{"compound": "W adatom on a pseudomorphic monolayer of Ru on W(110)", "method": "DFT (PBEsol)", "remark": "the adatom is metastable, as it's lower once it enters or rearranges the surface; the clean slab's structure differs between functionals; the added element's arrangement is assumed", "shortest distance to an Ru atom at the most stable adsorption site [Å]": 2.38, "vertical distance above the outermost atom of the clean surface, at the minimum-energy site [Å]": 1.36, "QTAIM (Bader) charge at the minimum-energy site [e]": 0.41, "Hirshfeld spin moment (absolute value) of the adsorbed atom at its global-minimum adsorption site [Bohr magnetons]": 0.00}
{"compound": "α-cristobalite SiO2(101) surface with 4.9 single silanol groups per nm²", "system": "band of the Hf-O stretch of OH bonded to Hf (mixed with the bend of OH bonded to Hf; the 3rd highest in wavenumber of 3 such; 2 modes per cell) at the reacting site before the step Hf-O-H* + SiH(NMe2)3 → Hf-O-SiH(NMe2)2* + HNMe2 (earlier: HfCl4 binds at O-H and loses Cl as HCl, then H2O replaces the grafted group's Cl with OH, releasing HCl (three times)), supercell cross-section 1.6 nm²", "method": "r2SCAN+rVV10", "bond length averaged over the stretching bonds [Å]": 2.016, "Cartesian interatomic force constant along the bond [eV/Å²]": 15.1, "share of the assigned vibration in the band [%]": 61}